Compound & System & Functional & Remark & +2/+1 thermodynamic transition level with respect to the VBM of bixbyite In₂O₃ [eV] \\
\hline
Ti on In's site with added H near the interface of amorphous Al2O3 on bixbyite In2O3(001) & 3.7 Å into the bixbyite In2O3 from interface 1 & TASK & one site in one model; one charge is only metastable; the same calculation in HSE06 missed its lab check & 2.79 \\